First-principles data

When PuCdBa₂S₅ (Cmc2₁, no. 36) is calculated with r2SCAN+rVV10, the effective mass of holes in the b direction is 1.9 mₑ, the a-axis hole mass m_h,a is 4.9 mₑ and the effective mass of holes in the c direction is 7.9 mₑ.
We ran r2SCAN+rVV10 on chromium diselenide (R3m, no. 160) and found that its m_h (∥ ab) is 1.5 mₑ and its effective mass of holes in the c direction is 0.48 mₑ.
We ran r²SCAN on AuZnF₆ (P2₁/c, no. 14) and found that its effective mass of holes in the b direction is 4.1 mₑ, its m_h at 2° to [100] is 4.5 mₑ and its hole effective mass at 2° from the normal to the ab plane is 19 mₑ.
When BiNa₂RbF₆ (R3, no. 146) is calculated with r²SCAN, the m_h (∥ ab) is 20 mₑ and the effective mass of holes in the c direction is 11 mₑ.
We ran r2SCAN+rVV10 on ZnBa₂As₂ (Cmc2₁, no. 36) and found that its a-axis hole mass m_h,a is 0.16 mₑ, its effective mass of holes in the b direction is 0.84 mₑ and its effective mass of holes in the c direction is 1.0 mₑ.
When CaYAgTe3 (Cmcm) is calculated with r2SCAN+rVV10, the effective mass of holes in the c direction is 0.24 mₑ, the effective mass of holes in the b direction is 1.2 mₑ and the a-axis hole mass m_h,a is 1.3 mₑ.
When RuGd₇I₁₂ (R3̄, no. 148) is calculated with r2SCAN+rVV10, the m_h (∥ ab) is 9.4 mₑ and the effective mass of holes in the c direction is 11 mₑ.
When Sn₂Pt₂NbSc (Pmn2₁, no. 31) is calculated with r²SCAN, the a-axis hole mass m_h,a is 0.43 mₑ, the effective mass of holes in the c direction is 1.1 mₑ and the effective mass of holes in the b direction is 3.7 mₑ.
When Sn₂HfBa₃O₉ (P3̄m1, no. 164) is calculated with r²SCAN, the m_h (∥ ab) is 2.0 mₑ and the effective mass of holes in the c direction is 2.0 mₑ.
We ran r2SCAN+rVV10 on CuLaSrTe₃ (Pnma, no. 62) and found that its effective mass of holes in the c direction is 0.80 mₑ, its effective mass of holes in the b direction is 0.88 mₑ and its a-axis hole mass m_h,a is 1.3 mₑ.
We ran r2SCAN+U+rVV10 on RbMoBr3Cl3 (Cm) and found that its effective mass of holes in the b direction is 3.3 mₑ, its m_h at 16° to [100] is 3.8 mₑ and its hole effective mass at 16° from the normal to the ab plane is 14 mₑ.
When C₁₀H₅BrF₆O₃S (P1̄, no. 2) is calculated with r2SCAN+rVV10, the hole effective mass m_h* at 14° from [010] is 4.2 mₑ and the hole effective mass at 15 degrees from the direction perpendicular to the bc plane is 14 mₑ.